First-principles data

Compound  Symmetry  System  Theory  Remark  Result
Al3NbPt3Ti  Pmm2, #25  -  PET-OMat-S (machine-learned potential)  -  formation energy -0.66 eV/atom
CoCu2SiTe4  I-42m, #121  -  DFT-HSE06  not the ground state  maximum spin magnetic moment on a single atom 2.479 Bohr magnetons
Al4CoNiPt2  P4mm, #99  -  DFT-r2SCAN  -  formation energy -0.78 eV/atom
Al2B6Sc  P6/mmm, #191  -  DFT-r2SCAN  -  formation energy -0.34 eV/atom
CrFeO6Sr4  C2/m, #12  -1.6% strain applied along the [001] axis  DFT-r2SCAN  -  magnetization M 0.00 Bohr magnetons per atom
LiAu2Al  Fm-3m  on the lattice of ZrAu2Al  DFT-PBEsol  -  average nearest-neighbour interatomic distance 2.847 Å; mean distance d_avg of the 8 nearest atoms from the Li site 2.847 Å
MgCrF5  C2/c  on the lattice of MnCrF5  HSEsol  -  maximum spin magnetic moment on a single atom 2.864 Bohr magnetons
Hf10PdPt  C2/m, #12  keeping the Ti10PdPt lattice  r²SCAN+SOC  -  near-Fermi-level density of states (DOS, window half-width ≈ 0.4 eV) 0.786 states/eV per atom